Simulation summary

Ca<sub>3</sub>Ga<sub>3</sub>Sn<sub>2</sub>VO<sub>14</sub> in No. 150 by DFT (PBEsol) -> strong optical absorption onset E<sub>onset</sub> at 10 μm⁻¹ 2.362 eV, optical reflectance for 589 nm light 20.84 %, n(589 nm) 2.662, n(193 nm) 1.930, extinction coefficient at 193 nm 0.868
MgHg<sub>3</sub>Se<sub>4</sub> in No. 12 by evGW0@r2SCAN -> calculated lowest direct bandgap 1.372 eV
MgBeZn3Se5 in Imm2 by DFT (PBEsol) -> formation enthalpy -0.8 eV atom⁻¹
AgScCaTe3 in Cmcm, on the lattice of SrScAgTe3 by PBE0-1/3 -> calculated lowest direct bandgap 2.352 eV
Pd3In2Sn3 in R-3m by rev-vdW-DF2 (remark: doubtful: it includes the strain energy of another functional's geometry) -> formation enthalpy 0.0 eV atom⁻¹
C12H16CdN2S8 in C2/m, -1.6% biaxial strain in the (010) plane by DSH -> calculated lowest direct bandgap 3.582 eV
LaPt<sub>5</sub>As in No. 123 by r2SCAN meta-GGA -> volumetric mass density 15.70 g/cc, mean nearest-neighbour distance 2.656 Å, a-axis lattice constant 4.138 Å, length of lattice vector c 7.346 Å, average distance from the La site to its 12 nearest neighbors 2.982 Å
SrPtGe in No. 198 by r2SCAN meta-GGA -> DOS near E<sub>F</sub> (about ±0.4 eV) 0.246 states/eV per atom